Q: What does HISS give for YZnSn$_2$ in P4/nmm, No. 129 (remark: without LO-TO splitting)?
A: The highest-frequency Γ mode without LO–TO splitting is 187 cm⁻¹.

In experiments on ZnAs2 (P21/c), the band gap is 0.9 eV (298 K).
Task: estimate the HSE result for ZnAs$_2$ in Pna2$_1$, No. 33.
Answer: calculated energy gap 1.70 eV

Task: estimate the ωB97X result for CdZn2O3 in P3m1.
Answer: calculated energy gap 6.30 eV

Task: estimate the r²SCAN result for VZrCrRu in P4mm, No. 99 (remark: doubtful).
Answer: net spin moment 0.17 μB per atom

Task: estimate the HLE17 result for Ga$_5$N$_3$PAs in Imm2, No. 44.
Answer: calculated energy gap 0.00 eV

Q: What does HSE give for SnGe$_8$Pb$_3$ in Pmm2, No. 25 (at 0.5 GPa)?
A: The calculated energy gap is 0.00 eV.

Q: What does HSE06+BSE give for MgCN$_2$ in Pnma, No. 62 (at 6 GPa)?
A: The lowest direct exciton binding energy is 1.209 eV, the lowest dipole-allowed exciton energy is 5.068 eV and the BSE refractive index at 589 nm is 1.921.

Task: estimate the GGA-PBEsol result for TiNbFe in Imma, No. 74.
Answer: formation energy from the elements -0.09 eV atom⁻¹